| crystal | space group | functional | remark | result | measured |
|---|---|---|---|---|---|
| Al₂GaFeMg₂O₈ | C222₁ | r2SCAN+U | - | max. atomic moment 3.83 μB; Js 0.00 T; energy of the lowest non-ferromagnetic order relative to the ferromagnetic state -16 meV per magnetic atom | - |
| CoZn₅Cu₄S₁₀ | R3m | r2SCAN meta-GGA | - | max. atomic moment 2.28 μB; Js 0.00 T; absolute value of the spin polarization at EF 0.00 %; energy of the lowest non-ferromagnetic order relative to the ferromagnetic state -110 meV per magnetic atom | - |
| RuV | Pmma | r2SCAN meta-GGA | - | max. atomic moment 0.63 μB; Js 0.00 T; absolute value of the spin polarization at EF 0.00 %; energy of the lowest non-ferromagnetic order relative to the ferromagnetic state -13 meV per magnetic atom | - |
| h-FeGdO₃ | - | r2SCAN+U | the magnetic order is undecided | max. atomic moment 6.85 μB; Js 0.00 T; energy of the lowest non-ferromagnetic order relative to the ferromagnetic state -68 meV per magnetic atom | FeGdO3 (Pnma): saturation magnetisation 0.0094 T (weak ferromagnetism of canted antiferromagnet) |
| NiFe₃ | Pm3̄n | r2SCAN meta-GGA | - | max. atomic moment 2.89 μB; Js 2.29 T; absolute value of the spin polarization at EF 65 %; energy of the lowest non-ferromagnetic order relative to the ferromagnetic state 215 meV per magnetic atom | - |
| NbCo₂La₃O₉ | P2₁/c | r2SCAN+U | - | max. atomic moment 2.57 μB; Js 0.00 T; energy of the lowest non-ferromagnetic order relative to the ferromagnetic state -38 meV per magnetic atom | - |
| SnIr₃Fe₂ | P3̄m1 | r2SCAN meta-GGA | - | max. atomic moment 3.35 μB; Js 0.00 T; absolute value of the spin polarization at EF 0.00 %; energy of the lowest non-ferromagnetic order relative to the ferromagnetic state -61 meV per magnetic atom | - |
| FeMnTiSi | F4̄3m | r2SCAN meta-GGA | - | max. atomic moment 0.83 μB; Js 0.25 T; absolute value of the spin polarization at EF 98 %; energy of the lowest non-ferromagnetic order relative to the ferromagnetic state 32 meV per magnetic atom | - |
| Cs3Pt | Pnma | r2SCAN meta-GGA | the magnetic order is undecided | max. atomic moment 0.03 μB; Js 0.03 T; absolute value of the spin polarization at EF 41 % | - |
| Zn₅V | Cmmm | r2SCAN meta-GGA | - | max. atomic moment 1.94 μB; Js 0.00 T; absolute value of the spin polarization at EF 0.00 %; energy of the lowest non-ferromagnetic order relative to the ferromagnetic state -102 meV per magnetic atom | - |
| TaCrO₄ | Imma | r2SCAN+U | - | max. atomic moment 2.45 μB; Js 0.00 T; energy of the lowest non-ferromagnetic order relative to the ferromagnetic state -5.2 meV per magnetic atom | - |
| MoInO₂ | R3̄m | r2SCAN+U | - | max. atomic moment 1.73 μB; Js 0.00 T; absolute value of the spin polarization at EF 0.00 %; energy of the lowest non-ferromagnetic order relative to the ferromagnetic state -88 meV per magnetic atom | - |
| CoReSm | Imma | r2SCAN meta-GGA | 4f moments left out | max. atomic moment 1.64 μB; Js 0.00 T; absolute value of the spin polarization at EF 0.00 %; energy of the lowest non-ferromagnetic order relative to the ferromagnetic state -8 meV per magnetic atom | - |
| CoHoSi | Pnma | r2SCAN meta-GGA | 4f moments left out | max. atomic moment 0.99 μB; Js 0.00 T; absolute value of the spin polarization at EF 0.00 %; energy of the lowest non-ferromagnetic order relative to the ferromagnetic state -29 meV per magnetic atom | - |
| trirutile VTa₂O₆ | - | r2SCAN+U | - | max. atomic moment 2.15 μB; Js 0.00 T; energy of the lowest non-ferromagnetic order relative to the ferromagnetic state -10 meV per magnetic atom | - |
| TaCu₂Gd₂LaSrO₁₀ | P1̄ | r2SCAN+U | - | max. atomic moment 6.84 μB; Js 0.00 T | - |
| ScFeMgO₄ | R3m | r2SCAN+U | - | max. atomic moment 3.81 μB; Js 0.00 T; energy of the lowest non-ferromagnetic order relative to the ferromagnetic state -209 meV per magnetic atom | - |
| SrYMgFeO6 | Pc | r2SCAN+U | - | max. atomic moment 2.69 μB; Js 0.00 T; energy of the lowest non-ferromagnetic order relative to the ferromagnetic state -5 meV per magnetic atom | - |
| VPbO₃ | P4mm | r2SCANh | - | max. atomic moment 0.71 μB; Js 0.00 T; energy of the lowest non-ferromagnetic order relative to the ferromagnetic state -17 meV per magnetic atom | - |
| LiCrTe₂O₆ | P3 | r2SCAN+U | the magnetic order is undecided | max. atomic moment 2.42 μB; Js 0.09 T; energy of the lowest non-ferromagnetic order relative to the ferromagnetic state -1 meV per magnetic atom | - |
| Ni₈Mg₉O₁₈ | P321 | r2SCAN+U | the magnetic order is undecided | max. atomic moment 1.68 μB; Js 0.00 T; energy of the lowest non-ferromagnetic order relative to the ferromagnetic state -34 meV per magnetic atom | - |
| Ta₂Ti₂SrBa₂KO₁₂ | P6₃/mmc | r2SCAN meta-GGA | - | max. atomic moment 0.28 μB; Js 0.00 T; energy of the lowest non-ferromagnetic order relative to the ferromagnetic state -7 meV per magnetic atom | - |
| GaMo₂Ti | P4₂/mmc | r2SCAN meta-GGA | the magnetic order is undecided | max. atomic moment 0.23 μB; Js 0.00 T; absolute value of the spin polarization at EF 0.00 %; energy of the lowest non-ferromagnetic order relative to the ferromagnetic state -3.2 meV per magnetic atom | - |
| ZrSc₆Te₉ | P3̄1m | r2SCAN meta-GGA | the magnetic order is undecided | max. atomic moment 0.25 μB; Js 0.02 T; absolute value of the spin polarization at EF 0.00 %; energy of the lowest non-ferromagnetic order relative to the ferromagnetic state 3 meV per magnetic atom | - |